Simulation summary

LAK on r2SCAN geometries predicts that an In atom (bonded to 6 O; 2.62 Å from the defect) at an O vacancy holding two H (charge +2; as one H on metal and a hydroxyl; the missing O was bonded to 2 In and 2 Ga; nearest metals Ga at 2.0 Å, In at 2.2 Å, Ga at 2.2 Å, In at 2.7 Å and Ga at 3.4 Å) in amorphous In-Ga mixed oxide with a molar In-to-Ga ratio of 3:1 (remark: such values missed their lab check, which had only other elements; a learned potential made the glass) has a QCC C_Q for In-115 of 188 MHz. r2SCAN meta-GGA gives an In atom (bonded to 6 O; 3.56 Å from the defect) at interstitial H (charge -1; as H on metal; nearest metals In at 1.8 Å, Zn at 1.9 Å, Zn at 2.1 Å, Zn at 2.3 Å and In at 3.2 Å) in melt-quenched amorphous InGaZnO4 (quench rate 3 K/ps) (remark: such values missed their lab check, which had only other elements; a learned potential made the glass; usually not the lowest form at this charge; includes a lasting rearrangement of the glass; the sign means little, as η is near 1) a QCC C_Q for In-115 of 142 MHz and a quadrupole asymmetry parameter η of 0.95. LAK on r2SCAN geometries gives an In atom (bonded to 5 O; to 6 O without the defect; 2.24 Å from the defect) at an O vacancy (charge +2; the missing O was bonded to 4 In; nearest metals In at 1.8 Å, In at 2.2 Å, In at 2.2 Å, In at 2.8 Å and In at 3.6 Å) in amorphous In-Ga-Zn oxide (In:Ga:Zn = 5:1:6) (remark: such values missed their lab check, which had only other elements; a learned potential made the glass; includes a lasting rearrangement of the glass) a QCC C_Q for In-115 of -219 MHz. r2SCAN meta-GGA gives an In atom (bonded to 6 O at 2.06 to 2.28 Å) in amorphous In-Ga-Zn oxide (In:Ga:Zn = 3:1:2) (defect-free, quenched sample 2) (remark: such values missed their lab check, which had only other elements; a learned potential made the glass) a QCC C_Q for In-115 of 186 MHz and a quadrupole asymmetry parameter η of 0.70. LAK on r2SCAN geometries gives an In atom (bonded to 6 O at 2.05 to 2.60 Å) in amorphous In-Zn mixed oxide with a molar In-to-Zn ratio of 1:1 (pristine, quenched model 1) (remark: such values missed their lab check, which had only other elements; a learned potential made the glass; the sign means little, as η is near 1) a QCC C_Q for In-115 of 302 MHz. LAK on r2SCAN geometries gives an In atom (with a share of the trapped electrons; neighbours O at 2.20, 2.20, 2.25 and 2.46 Å; nearest metal Zn at 2.85 Å; 3.07 Å from the defect) at interstitial H (charge -1; as a hydroxyl; nearest metals Zn at 2.3 Å, Zn at 2.4 Å, Zn at 2.4 Å, Zn at 2.5 Å and In at 2.8 Å) in amorphous In-Zn mixed oxide with a molar In-to-Zn ratio of 1:5 (remark: such values missed their lab check, which had only other elements; a learned potential made the glass; it may ionize in a larger cell; metals trap two of the electrons, and in HSE06 such forms are almost never as stable as charge +1; the sign means little, as η is near 1) a QCC C_Q for In-115 of -148 MHz and a quadrupole asymmetry parameter η of 0.99. LAK on r2SCAN geometries predicts that an In atom (bonded to 5 O; 3.83 Å from the defect) at interstitial H (charge -1; as H on metal; nearest metals In at 1.8 Å, In at 1.9 Å, Ga at 2.7 Å, Ga at 3.2 Å and In at 3.4 Å) in amorphous In-Ga-Zn oxide (In:Ga:Zn = 2:2:1) (remark: such values missed their lab check, which had only other elements; a learned potential made the glass; usually not the lowest form at this charge) has a QCC C_Q for In-115 of 146 MHz. HSE06 on r2SCAN geometries gives an In atom (bonded to 5 O; to 6 O without the defect; 3.76 Å from the defect) at an O vacancy (charge +2; the missing O was bonded to 1 Ga and 2 Zn; nearest metals Zn at 2.4 Å, Ga at 2.5 Å, Zn at 2.7 Å, Zn at 3.0 Å and Zn at 3.4 Å) in amorphous In-Ga-Zn-O (In:Ga:Zn = 5:1:3) (remark: such values missed their lab check, which had only other elements; a learned potential made the glass; includes a lasting rearrangement of the glass) a QCC C_Q for In-115 of 332 MHz. LAK on r2SCAN geometries predicts that an In atom (neighbours O at 2.13, 2.14, 2.18, 2.21, 2.21 and 2.46 Å; nearest metal Zn at 3.22 Å; 2.63 Å from the defect) at interstitial H (charge +1; as a hydroxyl; nearest metals Zn at 2.4 Å, In at 2.6 Å, In at 2.6 Å, Ga at 2.9 Å and Ga at 3.0 Å) in amorphous In-Ga-Zn-O (In:Ga:Zn = 1:2:1) (remark: such values missed their lab check, which had only other elements; a learned potential made the glass) has a QCC C_Q for In-115 of 147 MHz and a quadrupole asymmetry parameter η of 0.41. LAK on r2SCAN geometries gives an In atom (bonded to 5 O and 1 H; to 5 O without the defect; 2.21 Å from the defect) at an O vacancy holding two H (charge +2; as one H on metal and a hydroxyl; the missing O was bonded to 4 In; nearest metals In at 2.1 Å, In at 2.2 Å, In at 2.3 Å, In at 2.7 Å and In at 3.6 Å) in amorphous In-Ga-Zn-O (In:Ga:Zn = 4:1:1) (remark: such values missed their lab check, which had only other elements; a learned potential made the glass; includes a lasting rearrangement of the glass) a QCC C_Q for In-115 of 280 MHz. LAK on r2SCAN geometries gives an In atom (bonded to 5 O; to 6 O without the defect; 2.30 Å from the defect) at an O vacancy (charge +2; the missing O was bonded to 1 In and 4 Zn; nearest metals Zn at 2.0 Å, Zn at 2.0 Å, In at 2.3 Å, Zn at 2.8 Å and Zn at 2.9 Å) in amorphous In-Zn mixed oxide with a molar In-to-Zn ratio of 1:3 (remark: such values missed their lab check, which had only other elements; a learned potential made the glass) a QCC C_Q for In-115 of 147 MHz. r2SCAN meta-GGA gives an In atom (bonded to 6 O; 3.81 Å from the defect) at interstitial H (charge -1; as H on metal; nearest metals In at 1.8 Å, In at 2.0 Å, Ga at 2.1 Å, In at 2.6 Å and In at 3.5 Å) in amorphous In-Ga-Zn-O (In:Ga:Zn = 4:2:3) (remark: such values missed their lab check, which had only other elements; a learned potential made the glass; usually not the lowest form at this charge) a QCC C_Q for In-115 of 97 MHz and a quadrupole asymmetry parameter η of 0.55. HSE06 on r2SCAN geometries gives an In atom (with a share of the trapped electrons; neighbours O at 2.08, 2.11 and 2.26 Å; nearest metal Ga at 2.65 Å; 3.22 Å from the defect) at interstitial H (charge -1; as a hydroxyl; nearest metals Ga at 2.5 Å, Ga at 2.5 Å, Ga at 2.5 Å, In at 2.5 Å and Ga at 3.1 Å) in amorphous In-Ga oxide (In:Ga = 1:1) (remark: such values missed their lab check, which had only other elements; a learned potential made the glass; metals trap two of the electrons, and in HSE06 such forms are almost never as stable as charge +1; includes a lasting rearrangement of the glass) a QCC C_Q for In-115 of -436 MHz and a quadrupole asymmetry parameter η of 0.79. r2SCAN meta-GGA gives an In atom (bonded to 6 O at 2.06 to 2.51 Å) in amorphous-phase In2O3 (pristine, quenched model 3) (remark: such values missed their lab check, which had only other elements; a learned potential made the glass) a QCC C_Q for In-115 of 259 MHz and a quadrupole asymmetry parameter η of 0.59. LAK on r2SCAN geometries predicts that an In atom (bonded to 5 O; 3.63 Å from the defect) at an O vacancy (charge +2; the missing O was bonded to 1 In and 2 Ga; nearest metals In at 2.1 Å, Ga at 2.6 Å, Ga at 2.7 Å, Zn at 3.2 Å and In at 3.3 Å) in amorphous In-Ga-Zn oxide (In:Ga:Zn = 2:1:1) (remark: such values missed their lab check, which had only other elements; a learned potential made the glass) has a QCC C_Q for In-115 of 242 MHz. LAK on r2SCAN geometries predicts that an In atom (bonded to 6 O at 2.10 to 2.34 Å) in amorphous In-Ga-Zn-O (In:Ga:Zn = 1:4:1) (pristine, quenched model 1) (remark: such values missed their lab check, which had only other elements; a learned potential made the glass) has a QCC C_Q for In-115 of -196 MHz. LAK on r2SCAN geometries gives an In atom (bonded to 5 O at 2.08 to 2.19 Å) in amorphous In-Zn mixed oxide with a molar In-to-Zn ratio of 5:1 (pristine, quenched model 2) (remark: such values missed their lab check, which had only other elements; a learned potential made the glass; the sign means little, as η is near 1) a QCC C_Q for In-115 of 238 MHz. r2SCAN meta-GGA predicts that an In atom (bonded to 5 O at 2.02 to 2.22 Å) in amorphous In-Ga mixed oxide with a molar In-to-Ga ratio of 2:1 (pristine, quenched model 1) (remark: such values missed their lab check, which had only other elements; a learned potential made the glass) has a QCC C_Q for In-115 of 285 MHz and a quadrupole asymmetry parameter η of 0.31. HSE06 on r2SCAN geometries gives an In atom (bonded to 6 O at 2.09 to 2.31 Å) in amorphous In-Ga-Zn-O (In:Ga:Zn = 1:1:2) (pristine, quenched model 1) (remark: such values missed their lab check, which had only other elements; a learned potential made the glass; the sign means little, as η is near 1) a QCC C_Q for In-115 of 234 MHz.